DFT results

| Formula | Functional | Work of separation [J/m²] | Shortest distance across [Å] | Contact potential [eV] |
|---|---|---|---|---|
| SrTl(110)/Zr3O(0001) stack, coincidence cell 3 | r²SCAN+rVV10 | 2.13 | 3.04 | -1.26 |